substrate-free Hf0.5Zr0.5O2 film with a thickness of 6 cation layers, cut parallel to the (001) plane of the polar Pca21 crystal, polar axis c, Hf and Zr in alternate planes, 1×2 cell, with 2 × (OH⁻ added on the positive face and H⁺ added on the negative face), doped with 1 La for Hf and 1 F for O per 53 Å² cell, dopants in the outermost cation layer at the polarization's positive face by r2SCAN on r2SCAN+rVV10 geometries (remark: the same calculation in r2SCAN+rVV10 missed its lab check; includes a lasting rearrangement of the host with the dopants in the middle; includes a rearrangement of a face with the dopants in the middle) → energy change on moving La from the middle of the film to the given site (negative if favorable) -1.534 eV per La
amorphous oxide of Ga and Zn in the atomic ratio 1:2, Zn atom (bonded to 4 O; 3.81 Å from the defect) at an O vacancy (charge +2; the missing O was bonded to 1 Ga and 2 Zn; nearest metals Zn at 1.7 Å, Ga at 2.6 Å, Zn at 3.1 Å, Zn at 3.2 Å and Ga at 3.3 Å) by r2SCAN (remark: not checked against measurements; a learned potential made the glass; without the cell's charged background, about 0.2 eV higher per unit of positive charge; with the core hole its sign may differ) → initial-state Zn 1s core-level binding energy shift relative to the Zn average in the defect-free film -0.37 eV, defect-induced initial-state shift in the Zn 1s binding energy of the same atom -0.16 eV
rhombohedral BaTiO3 (R3m, no. 160), zinc replacing titanium by r2SCAN → nearest-neighbour Zn–O distance, charge state 0 2.00 Å, displacement of Zn from the lattice site in charge state 0 0.26 Å
baddeleyite-type HfO2, complex formed by nitrogen replacing oxygen and the lithium interstitial, charge -1, spin 1/2, on the O site with 4 Hf at a mean 2.20 Å, about C1 symmetry, nucleus: N with 1 Li at 2.04 Å and 4 Hf at 2.13 to 2.23 Å, part of the defect, 3.95 Å from the atom with the most spin by DD-PBE0 on HSE06 geometries (remark: this charge is never the stable one) → isotropic hyperfine parameter A_iso of ¹⁴N -0.88 MHz, ¹⁴N anisotropic hyperfine constant b (A∥ = a + 2b) 0.09 MHz, CQ(¹⁴N) 0.53 MHz, N↑ − N↓ in the atom's Voronoi cell 0.002 electrons
a-In–Ga–Zn–O with cation ratio In:Ga:Zn = 1:3:6, Zn atom (bonded to 3 O; to 4 O without the defect; 2.68 Å from the defect) at an O vacancy holding one H (charge -1; as H on metal; the missing O was bonded to 1 Ga and 3 Zn; nearest metals Zn at 1.9 Å, Zn at 2.0 Å, Ga at 2.1 Å, Zn at 2.7 Å and Ga at 2.8 Å) by HSE06 on r2SCAN geometries (remark: such values missed their lab check; a learned potential made the glass; metals trap two of the electrons, and in HSE06 such forms are almost never as stable as charge +1) → zinc-67 quadrupolar coupling C_Q 52.5 MHz
ZrSiO4 (I41/amd, no. 141), complex formed by lanthanum replacing zirconium and nitrogen replacing oxygen, charge 0, spin 1, about Cs symmetry, nucleus: La with 7 O at 2.30 to 2.47 Å and 1 N at 2.67 Å, part of the defect, 2.67 Å from the atom with the most spin by DD-PBE0 on HSE06 geometries (remark: the ground state is unsure; the isotropic part lacks core polarization) → isotropic HFCC for lanthanum-139 15.6 MHz, axial component T of the ¹³⁹La A-tensor (A∥ = a_iso + 2T) 17.9 MHz
vacancy-compensated Y-doped Pca2₁ HfO2, Y on 6.25% of cation sites and vacancies on 1.56% of O sites, (001) thin film, in-plane biaxial strain -2%, one Hf30Y2O63 quasirandom supercell, homogeneous ferroelectric switching with the path passing through the tetragonal polymorph by r2SCAN (remark: not checked against measurements) → ferroelectric switching barrier 62.6 meV per formula unit, reaction energy of polarization switching, E_final − E_initial, without dopant rearrangement 20.3 meV per formula unit, ½ΔP on switching, c-axis component 53.2 μC/cm²
bare (001) surface of C54-TiSi2, surface Ti atom (bonded to 7 Si, and to S of the adsorbate; 0.1 Å below the adsorbate-free surface's top heavy atom) beside adsorbed atomic S, surface coverage 0.64 nm⁻² by PBEsol ΔSCF on r2SCAN+rVV10 geometries (remark: its lab check passed, but had no case like this; the thin slab distorts; the surface is metastable, as it has a lower form) → Ti 2p3/2 binding energy shift relative to the substrate peak 0.48 eV
Ni3Si (Pm-3m), I migration by the interstitial mechanism, at rest I takes a site of Si and pushes that atom out, under 1 bar of I2, as if the solution stayed dilute and no compound formed by r2SCAN+rVV10 + harmonic transition-state theory on rescaled r2SCAN geometries and vibrations (remark: not checked against measurements; the lowest interstitial has a host atom off its site, which may take a high barrier to reach; the whole cell distorts with the interstitial, so it may depend much on the cell's size; the small cell strains the interstitial, raising its energy; the small cell strains the saddle, raising its energy; one saddle of the network is mostly a move of host atoms, with an assumed prefactor; a lower path may have been missed; reaching this path from the most stable site may cost more) → log₁₀[Φ/(atoms m⁻¹ s⁻¹)] at 100 °C -117.2, log₁₀[Φ/(atoms m⁻¹ s⁻¹)] at 400 °C -57.3, log₁₀[Φ/(atoms m⁻¹ s⁻¹)] at 800 °C -29.4
wurtzite AlN (P63mc), Zr on Al's site, charge 0, spin 1/2, about Cs symmetry, nucleus: Zr with 5 N at 2.06 to 2.74 Å, part of the defect and with the most spin by DD-PBE0 on HSE06 geometries (remark: hardly checked against measurements for such a metal; much of the isotropic part may be the PAW potential's error; the isotropic part is numerically unsure by about 3 MHz; the orbital term is left out, and may be large; the isotropic part lacks core polarization) → isotropic hyperfine parameter a for zirconium-91 98.2 MHz
cubic InAs (F-43m, no. 216), magnesium interstitial, defects of charge +2 at 1 × 10²⁰ cm⁻³, no scattering by free electrons or holes by r2SCAN + T-matrix and Boltzmann transport (remark: this method missed its lab check on dopants that give free carriers; the defect's scattering is probably a little low; the host's gap nearly or wholly closes in this functional) → lattice thermal conductivity κL at room temperature with the defect modeled as a massless force-constant perturbation 17.0 W/m·K
wet-etch step in which aqueous F⁻ breaks the Si-O bond of the SiGe cluster model Si(GeH3)3-OH, 3 extra explicit H2O, [etchant] = 1 M, associative pathway by B3LYP-D4/C-PCM (remark: this method missed its lab check) → increase in Gibbs energy at 25 °C across the pair of points setting the barrier in ωB97M-V 93.7 kJ mol⁻¹